Compound  Space group  Functional  Distance to the next valence band [eV]
Ba<sub>2</sub>Se<sub>3</sub>S  P1, no. 1  r2SCAN+rVV10  0.24
tetragonal PbTiO3  P4mm  DFT (r2SCAN)  2.11
PtLi<sub>2</sub>Na<sub>2</sub>O<sub>4</sub>  C2/m, no. 12  DFT (r2SCAN)  0.13
InAgSiSe<sub>4</sub>  I-4, no. 82  r2SCAN+rVV10  0.14
CsNaMg2Bi2  P4mm  r2SCAN+rVV10  0.00
C<sub>4</sub>H<sub>14</sub>N<sub>2</sub>O<sub>16</sub>Se<sub>6</sub>Zn<sub>2</sub>  P-1, no. 2  r2SCAN+rVV10  0.01
Sm<sub>2</sub>PmK<sub>3</sub>O<sub>6</sub>  C2/m, no. 12  DFT (r2SCAN)  0.00
Cd<sub>2</sub>KCsSb<sub>2</sub>  P-3m1, no. 164  r2SCAN+rVV10  0.00
cadmium tetraiodomercurate(II)  P-4m2, no. 115  r2SCAN+rVV10  0.00
TmHIBr  R3m, no. 160  r2SCAN+rVV10  0.03
Pb<sub>2</sub>TeO<sub>5</sub>  C2/c, no. 15  DFT (r2SCAN)  0.00
Ag2GeO3  P212121  DFT (r2SCAN)  0.03
C12H24Si3  Fdd2  r2SCAN+rVV10  0.00
Ag3Sc(PO4)2  C2/m  DFT (r2SCAN)  0.38
GaBaAsO  P6<sub>3</sub>mc, no. 186  DFT (r2SCAN)  0.00
hafnium titanate  I-4m2, no. 119  DFT (r2SCAN)  0.48